When Au<sub>2</sub>CuLa<sub>4</sub>As<sub>8</sub> (space group P1) is calculated with r2SCAN, the volume is 23.5 Å³ per atom. We ran r2SCAN on VInBa<sub>2</sub>O<sub>6</sub> (space group Fm-3m) and found that its net magnetic moment is 0.00 μB per atom. We ran r2SCAN on Nb2MoO8 (space group Cm) and found that its volume is 14.1 Å³ per atom. We ran PBEsol, at the ground state's structure on YPO4 (space group P21/c) and found that its estimated depth of Ce³⁺'s 5d level below the conduction band is 0.79 eV. When Ir<sub>2</sub>Co (space group Immm) is calculated with r2SCAN, the net magnetic moment is 0.54 μB per atom. When IrBa<sub>2</sub>KO<sub>6</sub> (space group P2<sub>1</sub>/c) is calculated with r2SCAN, the net magnetic moment is 0.00 μB per atom. We ran r2SCAN on Zn<sub>5</sub>Te<sub>4</sub>Se (space group C2) and found that its shear modulus is 26 GPa and its Young's modulus is 67 GPa. When AgBa<sub>4</sub>LiNa<sub>2</sub>Te<sub>4</sub>F<sub>4</sub> (space group P-4m2) is calculated with HSE06, the calculated band gap is 2.30 eV. When the TlCd<sub>2</sub>O<sub>5</sub>B (001) surface (space group P2/m) is calculated with r2SCAN, the surface energy is 1.11 J/m². We ran r2SCAN on the Sn<sub>3</sub>MgCa<sub>4</sub> (211) surface (space group I4/mcm) (alternative termination) and found that its work function is 3.16 eV. When the Zn<sub>4</sub>CuNi<sub>3</sub> (101) surface (space group I4/mmm) is calculated with the study of adsorption in HSE06+D4 (starting from r2SCAN's structures) (remark: on one of two sides that nearly tie), the adsorption energy of CH3 by HSE06+D4 is 0.49 eV and the adsorption energy of H less that of CH3 by HSE06+D4 is -1.23 eV. We ran HSE06 on MgCoAlO4 (space group Imma) and found that its calculated least direct gap is 4.29 eV. When Hg<sub>8</sub>Cu<sub>16</sub>Si<sub>7</sub>PoTe<sub>32</sub> (space group P-42m) is calculated with r2SCAN, the density is 6.47 g/cm³, the energy above competing phases is 20 meV/atom and the cohesive energy is 2.84 eV/atom. When the V<sub>2</sub>Cu<sub>5</sub>NaO<sub>12</sub> (100) surface (space group Pn-3) is calculated with r2SCAN, the work function is 6.39 eV. When Co<sub>7</sub>Mn<sub>3</sub>Si<sub>2</sub> (space group Immm) is calculated with r2SCAN, the bulk modulus is 215 GPa. We ran r2SCAN on the WTa<sub>4</sub>Ge<sub>3</sub> (211) surface (space group I4/mcm) and found that its work function is 4.39 eV. When HfLi<sub>2</sub>Br<sub>6</sub> (space group P-31m) is calculated with HSE06+D3, the formation energy is -1.59 eV per atom. We ran r2SCAN on TlIr<sub>6</sub>Sr<sub>2</sub>Ge<sub>2</sub>Si<sub>2</sub>As<sub>2</sub> (space group I4/mmm) and found that its density is 10.63 g/cm³, its cohesive energy is 5.38 eV/atom and its states at Fermi level is 0.24 per eV per atom. We ran r2SCAN on Ni7Al6Si2 (space group R-3m) and found that its formation energy is -0.58 eV per atom. When NbCuO<sub>4</sub> (space group P2/c) is calculated with r2SCAN, the shear modulus is 66 GPa and the Young's modulus is 170 GPa. We ran r2SCAN on Zn<sub>3</sub>MgSe<sub>4</sub> (space group P-43m) and found that its bulk modulus is 61 GPa. We ran the study of doping limits (r2SCAN, against HSE06's band edges) on Mg<sub>9</sub>CaSi<sub>10</sub>As<sub>20</sub> (space group C2) and found that its n-type doping limit below the conduction-band bottom is 0.57 eV, its p-type doping limit above the valence-band top is 0.60 eV and its lower doping limit is 0.57 eV. We ran r2SCAN on Sc3ZrN (space group R-3m) and found that its density is 4.15 g/cm³, its energy above competing phases is 42 meV/atom, its cohesive energy is 5.36 eV/atom and its states at Fermi level is 0.52 per eV per atom. We ran HSE06 on MoWO<sub>6</sub> (space group R3m) and found that its calculated band gap is 3.46 eV.